Calculated properties

Ti2Ni2GaP [R3m]
functional: PET-OMat-S+D3(BJ) (machine-learned potential)
remark: without LO-TO splitting
highest Γ-point phonon frequency: 329 1/cm

RbN2 [I4/mmm], on the lattice of CsN2
functional: PBE
remark: without LO-TO splitting
highest Γ-point phonon frequency: 1802 1/cm

Ga5AlP4As2 [Cm]
functional: MACE-MPA-0 (machine-learned potential)
remark: without LO-TO splitting
highest Γ-point phonon frequency: 408 1/cm

Ge1 Ta1 [F-43m]
functional: PET-MAD-S 1.6 (machine-learned potential)
remark: without LO-TO splitting
highest Γ-point phonon frequency: 236 1/cm

Co1 Ni6 Pt1 [P4/mmm]
functional: SevenNet-l3i5 (machine-learned potential)
remark: without LO-TO splitting
highest Γ-point phonon frequency: 285 1/cm

ordered SnSe0.25S0.75 [Pm-3m], with the lattice vectors of Pb4SeS3
functional: MACE-MPA-0 (machine-learned potential)
remark: without LO-TO splitting
highest Γ-point phonon frequency: 93 1/cm

ordered In0.5Ga0.5N [P3m1]
functional: GFN1-xTB (tight binding)
remark: without LO-TO splitting
highest Γ-point phonon frequency: 466 1/cm

Ge1 S1 [R3m], ε_biax = -4.5% in the (0001) plane
functional: optB86b-vdW
remark: without LO-TO splitting
highest Γ-point phonon frequency: 254 1/cm

Ge1 O7 Sc2 Si1 [Cm]
functional: MACE-MPA-0 (machine-learned potential)
remark: without LO-TO splitting
highest Γ-point phonon frequency: 1013 1/cm

Mg7La [P4/mmm], +1% biaxial strain in the (001) plane
functional: SevenNet-l3i5 (machine-learned potential)
remark: without LO-TO splitting
highest Γ-point phonon frequency: 205 1/cm

Ta1 W1 [Cmmm], +2.4% biaxial strain parallel to (001), zero out-of-plane strain
functional: EAM (force field)
remark: without LO-TO splitting
highest Γ-point phonon frequency: 186 1/cm

Bi1 Na1 O6 Ti2 [R3]
functional: r2SCAN
remark: without LO-TO splitting
highest Γ-point phonon frequency: 817 1/cm